Simulation summary

With r²SCAN, we obtain for MnPd₁₄Pt (#38) a states at Fermi level with spin-orbit coupling of 1.22 per eV per atom.

Calculations on TaCrCo (Imma) with r²SCAN yield a states at Fermi level with spin-orbit coupling of 0.93 per eV per atom and a cohesive energy with spin-orbit coupling of 5.24 eV/atom.